DFT results

According to PBEsol at r²SCAN's lattice, Mg on Ga's site next to O on P's site in zinc-blende GaP (F-43m) (charge 0, C3v symmetry) (remark: the cell may be too small) has a bond length Mg-O (at the defect, 64-site cell, one k-point) of 2.091 Å.